| Crystal | Symmetry | Functional | ΔEf [eV atom⁻¹] | experiment |
|---|---|---|---|---|
| KrF2 | P21/c | r2SCAN+rVV10 | -0.14 | KrF2 (solid): formation enthalpy 18.8 kJ/mol (298 K) |
| WNi3Cu2 | C2/m | DFT-r2SCAN | -0.03 | - |
| LaNbO3 | P-3 | DFT-r2SCAN | -3.16 | - |
| LaTiO2N | Pna21 | r2SCANh | -3.01 | - |
| Mn2RhTe6 | P-31m | r2SCAN+rVV10 | -0.41 | - |
| Sc2SnTe5 | Cm | r2SCAN+rVV10 | -0.96 | - |
| W19MoSi4 | Pmmm | DFT-r2SCAN | 0.05 | - |
| SrLa2Al2CrO9 | I4/mmm | DFT-HSE06 | -3.10 | - |
| AgTiNbO5 | I4/mmm | DFT-r2SCAN | -2.42 | - |
| MgMo2N4 | Pmma | DFT-r2SCAN | -0.50 | - |
| Ge2Sb4Se3 | P-3m1 | r2SCAN+D4 | -0.10 | - |
| ScGa | Cmcm | revTPSS | -0.67 | - |